Task: estimate the DFT-PBEsol result for orthorhombic B5N2P2As (space group Imm2, No. 44) (remark: doubtful).
Answer: static permittivity 11.8

Q: What does N12 give for triclinic InPS3Se (space group P1, No. 1) (remark: without LO-TO splitting)?
A: The top optical phonon is 544 cm⁻¹.

Task: estimate the r²SCAN0+SOC result for monoclinic Rb2WO2F4 (space group C2/m, No. 12) (on the lattice of K2WO2F4).
Answer: computed smallest direct gap 5.297 eV

Q: What does r²SCAN+D3(BJ) give for cubic Ga2O3 (space group Ia-3, No. 206)?
A: The computed band gap is 3.32 eV.
As measured, Ga2O3 (C2/m) has a band gap of 4.9 eV (bulk).

Q: What does BLYP give for Ni3SnN (space group Pm-3m) (+1.5% biaxial strain in the (111) plane)?
A: The density of states within about 0.2 eV of the Fermi level is 0.888 states/eV per atom, the energy relative to the unstrained cell is 1.945 meV/atom and the mean in-plane stress, positive in tension is 1.743 GPa.

Task: estimate the DFT (LDA) result for rhombohedral NaIO3 (space group R3c, No. 161).
Answer: computed band gap 1.95 eV

Q: What does DFT-PBEsol give for rhombohedral LaScS2 (space group R-3m, No. 166)?
A: The elastic constant C13 is 85.05 GPa, the elastic constant C33 is 139.3 GPa, the elastic constant C44 is 79.35 GPa, the Drude plasma energy (mean over directions) is 5.479 eV, the Drude plasma energy (in the basal plane) is 5.300 eV and the Drude plasma energy (along c) is 5.820 eV.

Q: What does PET-MAD-S 1.6 (machine-learned potential) give for tetragonal TiAu2 (space group P4/nmm, No. 129)?
A: The lowest optical phonon at the zone centre (negative if imaginary) is 69.21 cm⁻¹.

Task: estimate the EAM (force field) result for orthorhombic W2Cu (space group Fmmm, No. 69) (remark: doubtful: it relaxed to a cell whose proportions differ from the given one's by over 8%).
Answer: volume 15.3 Å³ per atom

Task: estimate the DFT (LDA) result for orthorhombic VClBr3 (space group Pmn2_1, No. 31).
Answer: net moment 0.20 μB per atom

Task: estimate the DFT-HSE06 result for monoclinic Ir4Ga4AlB (space group C2/m, No. 12).
Answer: energy of formation -0.54 eV per atom

Q: What does DFT-PBEsol give for CaCd7O8 (space group P3m1)?
A: The volume is 16.2 Å³ per atom.

Q: What does N12 give for orthorhombic FrCs3Br4 (space group Cmmm, No. 65)?
A: The lowest optical phonon at the zone centre (negative if imaginary) is 20.99 cm⁻¹, the mean electronic relative permittivity is 2.488 and the long-wavelength refractive index (mean over directions) is 1.577.

Task: estimate the DFT-PBEsol result for trigonal SrMg2S3 (space group P-3m1, No. 164).
Answer: mean electron mass 0.45 electron masses

Q: What does DFT-HSE06 give for monoclinic Hf2ZrTi3Al6 (space group C2/m, No. 12)?
A: The volume is 17.5 Å³ per atom.

Q: What does PET-OMAD-S (machine-learned potential) give for rhombohedral Ti2Si3C5 (space group R3m, No. 160)?
A: The elastic constant C44 is 50.79 GPa, the Poisson's ratio (Hill average) is 0.302, the longitudinal speed of sound in a polycrystal is 9.232 km/s, the transverse speed of sound in a polycrystal is 4.915 km/s and the elastic Debye temperature is 727.4 K.